Calculated properties

Crystal & System & Functional & Remark & Log10 of the forward rate constant in s⁻¹ (200 °C) & Log10 of the forward rate constant in s⁻¹ (300 °C) & Log10 of the forward rate constant in s⁻¹ (400 °C) \\
\hline
reaction AlH3(N(CH3)3)* → AlH3* + N(CH3)3* on Ru(0001) carrying 11.8 preadsorbed F per nm² & in-plane cell area 1.02 nm² & harmonic transition-state theory on rev-vdW-DF2 & this method missed its lab check on clean surfaces' barriers; an adsorbed state may be short-lived; it may split as it lands; only an estimate, as no saddle converged; may be too fast, as any rise to the separated fragments isn't counted & -13.1 & -8.3 & -5.0 \\